{"compound": "GaSn", "space_group": "P-6m2", "method": "MS2", "mean atomic volume [Å3/atom]": 22.3}